Simulation summary

Formula, Case, Functional, Remark, ΔM_spin of the FM slab upon adsorption [μB per molecule]
(111) face of bare nickel, "ordered monolayer of the phosphonic acid C10H6F17O3P (R-PO(OH)2 → RPO3H* + ½ H2, R = 1H,1H,2H,2H-perfluorodecyl), 2.75 molecules per nm², 1 per cell", rev-vdW-DF2, not checked against measurements; uncertain by about 0.2 μB, 0.1
(0001) face of bare cobalt, "ordered monolayer of the carboxylic acid C12H25NO2 (R-COOH → RCOO* + ½ H2, R = 11-aminoundecyl), 5.44 molecules per nm², 2 per cell", optB88-vdW on rev-vdW-DF2 geometries, not checked against measurements; uncertain by about 0.2 μB, 0.0